Computed values

Hf6ZrCN6 (space group R3m), neutral N vacancy (site 3 of 6), 56-atom cell, from the pure elements
functional: rev-vdW-DF2
remark: doubtful: it includes the strain energy of another functional's geometry
formation energy: 3.93 eV

Co7Al (space group Fm-3m), neutral point defect Va_Al, 32-atom supercell, Al-rich conditions
functional: HSE06
remark: doubtful: it includes the strain energy of another functional's geometry
formation energy: 2.99 eV

Ge4Si11C (space group Cm), neutral Si vacancy (site 2 of 11), 32-atom cell, from the pure elements
functional: LDA
remark: doubtful: it includes the strain energy of another functional's geometry
formation energy: 2.98 eV

ThOHCl (space group R-3m), neutral point defect Va_Cl, 32-atom cell, μi = μi(pure element)
functional: r2SCAN+D3(BJ)
formation energy: 4.62 eV